Calculated properties

crystal & symmetry & functional & result & observed \\
\hline
K$_{2}$Cu$_{2}$HfTe$_{4}$ & C222, #21 & r²SCAN+rVV10 & theoretical density 5.55 g cm⁻³; E$_{hull}$ (compound itself excluded from the hull) 6 meV atom⁻¹; E$_{coh}$ 3.81 eV per atom & - \\
La$_{5}$Sc$_{3}$O$_{12}$ & P-1, #2 & DFT-r2SCAN & theoretical density 5.90 g cm⁻³; E$_{hull}$ (compound itself excluded from the hull) 68 meV atom⁻¹; E$_{coh}$ 7.02 eV per atom & - \\
rubidium metasilicate (Rb$_{2}$SiO$_{3}$) & Cmcm, #63 & DFT-r2SCAN & theoretical density 3.72 g cm⁻³; E$_{hull}$ (compound itself excluded from the hull) 28 meV atom⁻¹; E$_{coh}$ 4.92 eV per atom & - \\
calcium metaborate (CaB$_{2}$O$_{4}$) & C2, #5 & DFT-r2SCAN & theoretical density 2.73 g cm⁻³; E$_{hull}$ (compound itself excluded from the hull) 31 meV atom⁻¹; E$_{coh}$ 6.59 eV per atom & CaB2O4 (calciborite, Pccn): density = 2.88 g/cm³ (measured specific gravity) \\
Li$_{15}$Mg$_{6}$Cu$_{15}$Sb$_{4}$ & R-3m, #166 & DFT-PBEsol & theoretical density 4.49 g cm⁻³; density of states at the Fermi level 0.25 per eV per atom & - \\
yttrium sesquichloride (Y$_{2}$Cl$_{3}$) & C2/m, #12 & r²SCAN+D4 & theoretical density 3.65 g cm⁻³; E$_{hull}$ (compound itself excluded from the hull) -59 meV atom⁻¹ & - \\
BaPtSb & P-6m2, #187 & DFT-r2SCAN & theoretical density 8.42 g cm⁻³; E$_{hull}$ (compound itself excluded from the hull) -66 meV atom⁻¹; E$_{coh}$ 4.51 eV per atom; density of states at the Fermi level 0.59 per eV per atom & - \\
KAgPo & P4/nmm, #129 & r²SCAN+rVV10 & theoretical density 6.20 g cm⁻³; E$_{hull}$ (compound itself excluded from the hull) 7 meV atom⁻¹; E$_{coh}$ 2.76 eV per atom & - \\
KAl(CN$_{2}$)$_{2}$ & I4$_{1}$/acd, #142 & DFT-r2SCAN & theoretical density 2.09 g cm⁻³; E$_{hull}$ (compound itself excluded from the hull) -16 meV atom⁻¹; E$_{coh}$ 5.47 eV per atom & - \\
Li5Ga4 & P-3m1 & DFT-r2SCAN & theoretical density 3.91 g cm⁻³; E$_{hull}$ (compound itself excluded from the hull) -8 meV atom⁻¹; E$_{coh}$ 2.50 eV per atom; density of states at the Fermi level 0.13 per eV per atom & density = 3.8 g/cm³ (trigonal, X-ray diffraction) \\
double perovskite barium ytterbium niobate & - & DFT-r2SCAN & theoretical density 7.13 g cm⁻³; E$_{hull}$ (compound itself excluded from the hull) -76 meV atom⁻¹; E$_{coh}$ 6.26 eV per atom & - \\
MgZn2-type BaMg$_{2}$ & - & DFT-r2SCAN & theoretical density 3.03 g cm⁻³; E$_{hull}$ (compound itself excluded from the hull) -25 meV atom⁻¹; E$_{coh}$ 1.92 eV per atom; density of states at the Fermi level 0.82 per eV per atom & - \\
Ca$_{4}$Bi$_{3}$Sb & Pm-3m, #221 & DFT-r2SCAN & theoretical density 5.55 g cm⁻³; E$_{hull}$ (compound itself excluded from the hull) 282 meV atom⁻¹; E$_{coh}$ 2.91 eV per atom; density of states at the Fermi level 1.45 per eV per atom & - \\
InSn$_{2}$Cl$_{5}$ & Aea2, #41 & r²SCAN+rVV10 & theoretical density 3.65 g cm⁻³; E$_{hull}$ (compound itself excluded from the hull) 58 meV atom⁻¹; E$_{coh}$ 3.15 eV per atom & - \\
BaSn$_{3}$Sb$_{2}$ & P-3m1, #164 & r²SCAN+rVV10 & theoretical density 6.70 g cm⁻³; E$_{coh}$ 3.37 eV per atom; density of states at the Fermi level 0.419 per eV per atom & - \\
TlBO3 & R-3c & DFT-r2SCAN & theoretical density 7.58 g cm⁻³; E$_{hull}$ (compound itself excluded from the hull) -39 meV atom⁻¹; E$_{coh}$ 5.06 eV per atom & - \\